| Compound | System | Theory | Remark | Result |
|---|---|---|---|---|
| amorphous In-Zn oxide (In:Zn = 1:1) | O atom (bonded to 4 In; 2.46 Å from the defect) at an O vacancy with one H 3.4 Å away (charge -1; as H on metal; the missing O was bonded to 3 In and 1 Zn; the metals nearest to the vacant site are Zn at 1.6 Å, In at 1.9 Å, In at 1.9 Å, In at 2.8 Å and In at 3.4 Å) | HSE06 on r2SCAN geometries | such values missed their lab check; a learned potential made the glass; it may ionize in a larger cell; metals trap two of the electrons, and in HSE06 such forms are almost never as stable as charge +1 | ¹⁷O quadrupolar coupling constant C_Q 2.56 MHz |
| amorphous Ga-Zn oxide (Ga:Zn = 1:1) | O atom (bonded to 2 Ga and 1 Zn; 3.11 Å from the defect) at an O vacancy (charge 0; the missing O was bonded to 1 Ga and 2 Zn; nearest metals Ga at 1.5 Å, Zn at 1.8 Å, Zn at 2.1 Å, Ga at 2.8 Å and Ga at 3.3 Å) | HSE06 on r2SCAN geometries | such values missed their lab check; a learned potential made the glass | ¹⁷O quadrupolar coupling constant C_Q 5.11 MHz |
| amorphous 1:1:2 indium-gallium-zinc oxide | O atom (neighbours Ga at 1.79 Å (which has 4 O), Zn at 1.97 Å (4 O), In at 2.06 Å (5 O); 2.7 Å from the defect) at an O vacancy (charge +2; the missing O was bonded to 2 Ga and 1 Zn; nearest metals Zn at 2.6 Å, Ga at 2.9 Å, Ga at 3.0 Å, Zn at 3.1 Å and Zn at 3.2 Å) | HSE06 on r2SCAN geometries | such values missed their lab check; a learned potential made the glass; includes a lasting rearrangement of the glass | ¹⁷O quadrupolar coupling constant C_Q 4.78 MHz; asymmetry parameter of the nuclear quadrupole interaction 0.27 |
| amorphous 1:3:2 indium-gallium-zinc oxide | O atom (bonded to 1 In, 2 Ga and 1 Zn; 2.68 Å from the defect) at interstitial H (charge -1; as a hydroxyl; nearest metals Ga at 2.4 Å, Zn at 2.5 Å, In at 2.6 Å, Zn at 2.8 Å and Zn at 2.8 Å) | HSE06 on r2SCAN geometries | such values missed their lab check; a learned potential made the glass; metals trap two of the electrons, and in HSE06 such forms are almost never as stable as charge +1 | ¹⁷O quadrupolar coupling constant C_Q -3.14 MHz |
| indium zinc oxide (amorphous, 1 In per 5 Zn) | O atom (bonded to 4 Zn; 3.88 Å from the defect) at interstitial H (charge -1; as a hydroxyl; nearest metals Zn at 2.4 Å, Zn at 2.4 Å, In at 2.6 Å, Zn at 2.7 Å and In at 2.9 Å) | HSE06 on r2SCAN geometries | such values missed their lab check; a learned potential made the glass; it may ionize in a larger cell; metals trap two of the electrons, and in HSE06 such forms are almost never as stable as charge +1 | ¹⁷O quadrupolar coupling constant C_Q 2.07 MHz |
| amorphous In-Ga-Zn oxide (In:Ga:Zn = 3:2:1) | O atom (bonded to 3 In and 1 Ga; 2.79 Å from the defect) at an O vacancy holding one H (charge +1; as H on metal; the missing O was bonded to 2 In and 1 Ga; nearest metals In at 1.9 Å, In at 2.1 Å, Ga at 2.7 Å, Ga at 3.1 Å and Ga at 3.4 Å) | LAK on r2SCAN geometries | such values missed their lab check; a learned potential made the glass | ¹⁷O quadrupolar coupling constant C_Q -1.46 MHz |
| amorphous 2:3:1 indium-gallium-zinc oxide | O atom (bonded to 2 In and 2 Zn; 3.60 Å from the defect) at an O vacancy (charge 0; the missing O was bonded to 1 In, 1 Ga and 2 Zn; nearest metals Ga at 1.3 Å, Zn at 1.8 Å, Zn at 1.9 Å, In at 2.4 Å and In at 3.3 Å) | r²SCAN | such values missed their lab check; a learned potential made the glass | ¹⁷O quadrupolar coupling constant C_Q -2.21 MHz; asymmetry parameter of the nuclear quadrupole interaction 0.82 |
| indium zinc oxide (amorphous, 5 In per 1 Zn) | O atom (bonded to 2 In and 2 Zn; 3.76 Å from the defect) at interstitial H (charge -1; as a hydroxyl; nearest metals Zn at 2.4 Å, In at 2.6 Å, In at 2.6 Å, In at 2.7 Å and In at 2.9 Å) | HSE06 on r2SCAN geometries | such values missed their lab check; a learned potential made the glass; metals trap two of the electrons, and in HSE06 such forms are almost never as stable as charge +1; includes a lasting rearrangement of the glass | ¹⁷O quadrupolar coupling constant C_Q 2.72 MHz |
| indium gallium oxide (amorphous, 3 In per 1 Ga) | O atom (bonded to 4 In; 2.91 Å from the defect) at an O vacancy holding one H (charge +1; as H on metal; the missing O was bonded to 3 In and 1 Ga; nearest metals In at 2.0 Å, In at 2.4 Å, Ga at 2.5 Å, In at 2.6 Å and In at 2.8 Å) | LAK on r2SCAN geometries | such values missed their lab check; a learned potential made the glass; includes a lasting rearrangement of the glass | ¹⁷O quadrupolar coupling constant C_Q 2.69 MHz |
| amorphous 3:1:1 indium-gallium-zinc oxide | O atom (bonded to 2 In and 2 Zn; 3.17 Å from the defect) at interstitial H (charge +1; as a hydroxyl; nearest metals In at 2.4 Å, Zn at 2.5 Å, Zn at 2.6 Å, In at 2.6 Å and In at 2.6 Å) | LAK on r2SCAN geometries | such values missed their lab check; a learned potential made the glass | ¹⁷O quadrupolar coupling constant C_Q 2.90 MHz |
| amorphous In-Ga-Zn oxide (In:Ga:Zn = 2:1:3) | O atom (bonded to 1 In and 3 Zn; to 2 In and 2 Zn without the defect; 2.49 Å from the defect) at interstitial H (charge -1; as H on metal; nearest metals Zn at 1.7 Å, In at 1.8 Å, Zn at 2.7 Å, Zn at 2.8 Å and Zn at 3.0 Å) | HSE06 on r2SCAN geometries | such values missed their lab check; a learned potential made the glass; usually not the lowest form at this charge; includes a lasting rearrangement of the glass | ¹⁷O quadrupolar coupling constant C_Q -1.97 MHz |
| amorphous In-Zn oxide (In:Zn = 1:2) | O atom (bonded to 2 In and 1 Zn at 2.02 to 2.20 Å), defect-free, quenched sample 7 | HSE06 on r2SCAN geometries | such values missed their lab check; a learned potential made the glass | ¹⁷O quadrupolar coupling constant C_Q 3.59 MHz |
| indium gallium oxide (amorphous, 1 In per 1 Ga) | O atom (bonded to 2 In and 1 Ga; 2.60 Å from the defect) at interstitial H (charge -1; as a hydroxyl; nearest metals Ga at 2.3 Å, Ga at 2.6 Å, In at 2.6 Å, Ga at 2.7 Å and In at 2.7 Å) | HSE06 on r2SCAN geometries | such values missed their lab check; a learned potential made the glass; metals trap two of the electrons, and in HSE06 such forms are almost never as stable as charge +1; includes a lasting rearrangement of the glass | ¹⁷O quadrupolar coupling constant C_Q 3.78 MHz |
| glassy InGaZnO$_4$ | O atom (neighbours In at 2.07 Å (which has 5 O), Zn at 2.08 Å (4 O), In at 2.12 Å (5 O); 2.0 Å from the defect) at an O vacancy with one H 3.5 Å away (charge -1; as H on metal; the missing O was bonded to 3 In and 1 Zn; the metals nearest to the vacant site are Zn at 1.5 Å, Zn at 1.7 Å, Zn at 1.8 Å, Zn at 2.4 Å and Zn at 3.2 Å) | HSE06 on r2SCAN geometries | such values missed their lab check; a learned potential made the glass; metals trap two of the electrons, and in HSE06 such forms are almost never as stable as charge +1; includes a lasting rearrangement of the glass; the sign means little, as η is near 1 | ¹⁷O quadrupolar coupling constant C_Q -2.46 MHz; asymmetry parameter of the nuclear quadrupole interaction 0.92 |
| glassy In$_2$O$_3$ | O atom (bonded to 4 In at 2.10 to 2.31 Å) (the higher in coupling of 2 such), defect-free quenched configuration #5 | HSE06 on r2SCAN geometries | such values missed their lab check; a learned potential made the glass | ¹⁷O quadrupolar coupling constant C_Q 3.81 MHz |
| indium gallium oxide (amorphous, 1 In per 5 Ga) | O atom (bonded to 3 Ga at 1.82 to 1.96 Å) (the lower in coupling of 2 such), defect-free quenched configuration #5 | HSE06 on r2SCAN geometries | such values missed their lab check; a learned potential made the glass | ¹⁷O quadrupolar coupling constant C_Q 4.32 MHz |
| amorphous 3:1:2 indium-gallium-zinc oxide | O atom (bonded to 3 In and 1 Zn; 3.67 Å from the defect) at interstitial H (charge +1; as a hydroxyl; nearest metals In at 2.4 Å, In at 2.4 Å, Ga at 2.4 Å, Zn at 2.6 Å and Zn at 3.2 Å) | r²SCAN | such values missed their lab check; a learned potential made the glass | ¹⁷O quadrupolar coupling constant C_Q -2.11 MHz; asymmetry parameter of the nuclear quadrupole interaction 0.77 |
| amorphous 1:4:1 indium-gallium-zinc oxide | O atom (bonded to 1 In, 1 Ga and 1 Zn; 3.40 Å from the defect) at interstitial H (charge -1; as H on metal; nearest metals In at 1.9 Å, Ga at 1.9 Å, Zn at 2.6 Å, Ga at 2.8 Å and Zn at 3.1 Å) | HSE06 on r2SCAN geometries | such values missed their lab check; a learned potential made the glass; usually not the lowest form at this charge; includes a lasting rearrangement of the glass | ¹⁷O quadrupolar coupling constant C_Q 5.86 MHz |
| indium gallium oxide (amorphous, 1 In per 2 Ga) | O atom (bonded to 1 In and 2 Ga; 3.89 Å from the defect) at interstitial H (charge -1; as a hydroxyl; nearest metals Ga at 2.5 Å, Ga at 2.6 Å, In at 2.8 Å, In at 3.0 Å and In at 3.1 Å) | r²SCAN | such values missed their lab check; a learned potential made the glass; metals trap two of the electrons, and in HSE06 such forms are almost never as stable as charge +1; includes a lasting rearrangement of the glass | ¹⁷O quadrupolar coupling constant C_Q 4.45 MHz; asymmetry parameter of the nuclear quadrupole interaction 0.33 |
| amorphous 4:1:1 indium-gallium-zinc oxide | O atom (bonded to 2 In and 1 Zn; 2.61 Å from the defect) at an O vacancy holding two H (charge 0; as two H on metals; the missing O was bonded to 3 In; nearest metals In at 2.1 Å, In at 2.2 Å, In at 2.2 Å, In at 3.0 Å and In at 3.4 Å) | LAK on r2SCAN geometries | such values missed their lab check; a learned potential made the glass | ¹⁷O quadrupolar coupling constant C_Q 6.06 MHz |
| amorphous 2:1:2 indium-gallium-zinc oxide | O atom (bonded to 2 In and 1 Zn; 3.93 Å from the defect) at interstitial H (charge +1; as a hydroxyl; nearest metals In at 2.6 Å, In at 2.7 Å, Ga at 2.7 Å, In at 2.8 Å and In at 3.0 Å) | HSE06 on r2SCAN geometries | such values missed their lab check; a learned potential made the glass | ¹⁷O quadrupolar coupling constant C_Q 5.38 MHz |
| indium zinc oxide (amorphous, 1 In per 3 Zn) | O atom (bonded to 3 In and 1 Zn at 1.95 to 2.31 Å), defect-free quenched configuration #7 | r²SCAN | such values missed their lab check; a learned potential made the glass | ¹⁷O quadrupolar coupling constant C_Q 2.46 MHz; asymmetry parameter of the nuclear quadrupole interaction 0.69 |
| glassy Ga$_2$O$_3$ | O atom (bonded to 3 Ga at 1.81 to 1.98 Å), defect-free quenched configuration #5 | HSE06 on r2SCAN geometries | such values missed their lab check; a learned potential made the glass | ¹⁷O quadrupolar coupling constant C_Q 5.97 MHz |
| amorphous Ga-Zn oxide (Ga:Zn = 2:1) | O atom (bonded to 3 Ga; 3.73 Å from the defect) at an O vacancy holding two H (charge +2; as one H on metal and a hydroxyl; the missing O was bonded to 2 Ga and 1 Zn; nearest metals Zn at 1.7 Å, Ga at 1.8 Å, Ga at 3.1 Å, Ga at 3.3 Å and Ga at 3.3 Å) | HSE06 on r2SCAN geometries | such values missed their lab check; a learned potential made the glass; includes a lasting rearrangement of the glass | ¹⁷O quadrupolar coupling constant C_Q 4.39 MHz |
| amorphous 5:1:3 indium-gallium-zinc oxide | O atom (bonded to 4 In; 3.68 Å from the defect) at interstitial H (charge +1; as a hydroxyl; nearest metals In at 2.5 Å, Ga at 2.5 Å, Zn at 2.9 Å, In at 2.9 Å and In at 3.1 Å) | HSE06 on r2SCAN geometries | such values missed their lab check; a learned potential made the glass; includes a lasting rearrangement of the glass | ¹⁷O quadrupolar coupling constant C_Q 3.67 MHz |
| indium zinc oxide (amorphous, 2 In per 1 Zn) | O atom (bonded to 4 In; 3.70 Å from the defect) at an O vacancy holding one H (charge -1; as H on metal; the missing O was bonded to 3 In; nearest metals In at 1.9 Å, In at 2.0 Å, In at 2.7 Å, Zn at 3.0 Å and Zn at 3.1 Å) | r²SCAN | such values missed their lab check; a learned potential made the glass; it may ionize in a larger cell; metals trap two of the electrons, and in HSE06 such forms are almost never as stable as charge +1 | ¹⁷O quadrupolar coupling constant C_Q 2.41 MHz; asymmetry parameter of the nuclear quadrupole interaction 0.28 |
| gallium zinc oxide (amorphous, 5 Ga per 1 Zn) | O atom (bonded to 2 Ga and 1 Zn at 1.81 to 2.01 Å), defect-free quenched configuration #5 | r²SCAN | such values missed their lab check; a learned potential made the glass | ¹⁷O quadrupolar coupling constant C_Q 5.23 MHz; asymmetry parameter of the nuclear quadrupole interaction 0.51 |
| amorphous In-Ga-Zn oxide (In:Ga:Zn = 10:1:1) | O atom (bonded to 3 In at 2.06 to 2.12 Å) (the higher in coupling of 2 such), defect-free, quenched sample 6 | HSE06 on r2SCAN geometries | such values missed their lab check; a learned potential made the glass | ¹⁷O quadrupolar coupling constant C_Q 5.06 MHz |
| amorphous In-Ga oxide (In:Ga = 2:1) | O atom (bonded to 3 In and 1 Ga at 1.88 to 2.33 Å), defect-free, quenched sample 5 | HSE06 on r2SCAN geometries | such values missed their lab check; a learned potential made the glass | ¹⁷O quadrupolar coupling constant C_Q 2.23 MHz |
| gallium zinc oxide (amorphous, 1 Ga per 2 Zn) | O atom (bonded to 1 Ga and 3 Zn; 3.88 Å from the defect) at an O vacancy holding two H (charge +2; as one H on metal and a hydroxyl; the missing O was bonded to 2 Ga and 1 Zn; nearest metals Ga at 1.9 Å, Ga at 1.9 Å, Ga at 2.9 Å, Zn at 3.0 Å and Zn at 3.3 Å) | r²SCAN | such values missed their lab check; a learned potential made the glass | ¹⁷O quadrupolar coupling constant C_Q 2.18 MHz; asymmetry parameter of the nuclear quadrupole interaction 0.74 |
| amorphous 2:1:1 indium-gallium-zinc oxide | O atom (bonded to 4 In; 2.25 Å from the defect) at interstitial H (charge -1; as H on metal; nearest metals In at 1.8 Å, In at 2.1 Å, In at 2.8 Å, Ga at 3.1 Å and In at 3.2 Å) | LAK on r2SCAN geometries | such values missed their lab check; a learned potential made the glass; usually not the lowest form at this charge | ¹⁷O quadrupolar coupling constant C_Q 2.00 MHz |
| amorphous 5:1:6 indium-gallium-zinc oxide | O atom (bonded to 1 In and 3 Zn; 3.65 Å from the defect) at an O vacancy holding one H (charge +1; as H on metal; the missing O was bonded to 2 In and 1 Ga; nearest metals Ga at 1.8 Å, In at 2.5 Å, In at 2.5 Å, Zn at 3.2 Å and In at 3.6 Å) | HSE06 on r2SCAN geometries | such values missed their lab check; a learned potential made the glass | ¹⁷O quadrupolar coupling constant C_Q 3.20 MHz |